Calculated properties

formula; symmetry; system; method; density of states within about 0.2 eV of the Fermi energy [states/eV per atom]
CaY2As2(100); P4/mbm, no. 127; t_film = 11.6 Å; HLE17; 0.463